{"compound": "Hf2Nb16C15", "space_group": "C2/m", "system": "middle pair", "method": "HSE06 hybrid DFT", "remark": "doubtful: it includes the strain energy of another functional's geometry", "energy change ΔE on forming the pair from isolated defects [eV]": 0.034}
{"compound": "Mg5NiRh5P", "space_group": "P1", "system": "far pair", "method": "PET-OMat-S (machine-learned potential)", "energy change ΔE on forming the pair from isolated defects [eV]": 0.146}
{"compound": "Ga2Al9InP6Sb6", "space_group": "Pm", "system": "far pair", "method": "DFT (PBEsol)", "energy change ΔE on forming the pair from isolated defects [eV]": 0.012}
{"compound": "Ag13Al2Ga11O26", "space_group": "P-1", "system": "far pair", "method": "r2SCAN+SOC", "remark": "doubtful: it includes the strain energy of another functional's geometry", "energy change ΔE on forming the pair from isolated defects [eV]": -0.004}
{"compound": "Rb5RaK4Cu2Sb4", "space_group": "Cm", "system": "close pair", "method": "DFT (PBEsol)", "remark": "doubtful", "energy change ΔE on forming the pair from isolated defects [eV]": 0.024}
{"compound": "Nb2Mo2O9N", "space_group": "P1", "system": "close pair", "method": "MS-B86bl", "remark": "doubtful: it includes the strain energy of another functional's geometry", "energy change ΔE on forming the pair from isolated defects [eV]": -0.783}
{"compound": "Co7Al11Ge", "space_group": "P-1", "system": "far pair", "method": "PET-OMAD-S (machine-learned potential)", "energy change ΔE on forming the pair from isolated defects [eV]": 0.030}
{"compound": "BaSr5TiO8", "space_group": "P1", "system": "close pair", "method": "rigid-ion Morse (force field)", "energy change ΔE on forming the pair from isolated defects [eV]": -0.089}
{"compound": "Mg6Cd15Sb2Te19", "space_group": "Cm", "system": "close pair", "method": "r2SCAN meta-GGA", "energy change ΔE on forming the pair from isolated defects [eV]": -0.505}
{"compound": "LiPb5Cd2Te8", "space_group": "P1", "system": "far pair", "method": "DFT (PBEsol)", "remark": "doubtful", "energy change ΔE on forming the pair from isolated defects [eV]": -0.033}
{"compound": "In4Al7GeP12", "space_group": "P1", "system": "far pair", "method": "HSE06 hybrid DFT", "remark": "doubtful: the reference from which the result counts may be unsound", "energy change ΔE on forming the pair from isolated defects [eV]": -0.309}
{"compound": "NaAl11N12", "space_group": "P1", "system": "middle pair", "method": "r2SCAN meta-GGA", "remark": "doubtful: the cell, or its vacuum, may be too small for this result", "energy change ΔE on forming the pair from isolated defects [eV]": -0.327}
{"compound": "In3TiGa5Sb9", "space_group": "P1", "system": "close pair", "method": "PBE0", "remark": "doubtful: it includes the strain energy of another functional's geometry", "energy change ΔE on forming the pair from isolated defects [eV]": -0.020}
{"compound": "Y4Ru6SiGe9", "space_group": "P1", "system": "far pair", "method": "HSE06 hybrid DFT", "remark": "doubtful: it includes the strain energy of another functional's geometry", "energy change ΔE on forming the pair from isolated defects [eV]": 0.228}
{"compound": "Ag3CdBi8S15", "space_group": "P1", "system": "middle pair", "method": "DFT (PBEsol)", "remark": "doubtful: the reference from which the result counts may be unsound", "energy change ΔE on forming the pair from isolated defects [eV]": 0.761}
{"compound": "Sb12P2Se14Te7", "space_group": "P1", "system": "middle pair", "method": "TM", "remark": "doubtful: it includes the strain energy of another functional's geometry", "energy change ΔE on forming the pair from isolated defects [eV]": 0.062}
{"compound": "AlGe13C2", "space_group": "P1", "system": "far pair", "method": "PET-MAD-S 1.6 (machine-learned potential)", "energy change ΔE on forming the pair from isolated defects [eV]": 0.104}
{"compound": "Ti7AgC8", "space_group": "P4/mmm", "system": "far pair", "method": "SCAN+rVV10", "remark": "doubtful: it includes the strain energy of another functional's geometry", "energy change ΔE on forming the pair from isolated defects [eV]": -0.304}
{"compound": "Ga8BiSe7", "space_group": "Aem2", "system": "far pair", "method": "vdW-DF", "remark": "doubtful: it includes the strain energy of another functional's geometry", "energy change ΔE on forming the pair from isolated defects [eV]": -0.028}
{"compound": "Cd3Zn6Se3AsTe5", "space_group": "Cm", "system": "middle pair", "method": "r2SCAN meta-GGA", "remark": "doubtful: the k-mesh, or the interpolation on it, may be too coarse", "energy change ΔE on forming the pair from isolated defects [eV]": -0.004}
{"compound": "InGa7AsP7", "space_group": "Pm", "system": "far pair", "method": "GFN1-xTB (tight binding)", "remark": "doubtful: the cells may differ in a second way, such as a distortion that only some of them made, so their differences needn't come from the stated change", "energy change ΔE on forming the pair from isolated defects [eV]": 0.021}
{"compound": "Al25Te2P27", "space_group": "Imm2", "system": "middle pair", "method": "BLYP", "remark": "doubtful: it includes the strain energy of another functional's geometry", "energy change ΔE on forming the pair from isolated defects [eV]": -0.269}
{"compound": "Sr5LuO12", "space_group": "P1", "system": "middle pair", "method": "HSE06 hybrid DFT", "remark": "doubtful: it includes the strain energy of another functional's geometry", "energy change ΔE on forming the pair from isolated defects [eV]": -1.090}
{"compound": "ordered In3Se3.5S0.5", "space_group": "R-3m", "system": "middle pair", "method": "DFT-LDA", "remark": "doubtful: it includes the strain energy of another functional's geometry", "energy change ΔE on forming the pair from isolated defects [eV]": -0.029}
{"compound": "Ru4SeCl9Br2", "space_group": "Pmm2", "system": "far pair", "method": "rev-vdW-DF2", "remark": "doubtful: it includes the strain energy of another functional's geometry", "energy change ΔE on forming the pair from isolated defects [eV]": 0.066}
{"compound": "Ba3Ti3PO8", "space_group": "Cm", "system": "close pair", "method": "HSE06 hybrid DFT", "remark": "doubtful: it includes the strain energy of another functional's geometry", "energy change ΔE on forming the pair from isolated defects [eV]": -5.010}
{"compound": "Mg19Sn2In3", "space_group": "P1", "system": "middle pair", "method": "MACE-MPA-0 (machine-learned potential)", "energy change ΔE on forming the pair from isolated defects [eV]": -0.071}
{"compound": "Ga3Al19In2Sb24", "space_group": "P3", "system": "far pair", "method": "HISS", "remark": "doubtful: it includes the strain energy of another functional's geometry", "energy change ΔE on forming the pair from isolated defects [eV]": -0.004}
{"compound": "Co7ReFe8", "space_group": "Fd-3m", "system": "far pair", "method": "r2SCAN meta-GGA", "remark": "doubtful", "energy change ΔE on forming the pair from isolated defects [eV]": 0.176}
{"compound": "Cu4Zn2Sn2TeS5Se2", "space_group": "P1", "system": "close pair", "method": "r2SCAN meta-GGA", "energy change ΔE on forming the pair from isolated defects [eV]": 0.057}
{"compound": "Rh4ScSn7", "space_group": "Immm", "system": "close pair", "method": "HSE06 hybrid DFT", "remark": "doubtful: it includes the strain energy of another functional's geometry", "energy change ΔE on forming the pair from isolated defects [eV]": 0.109}
{"compound": "Mg7BiTe8", "space_group": "Cm", "system": "close pair", "method": "r2SCAN+D3(BJ)-ATM", "remark": "doubtful: the cell's symmetry or starting geometry may have kept it from a lower structure", "energy change ΔE on forming the pair from isolated defects [eV]": -1.494}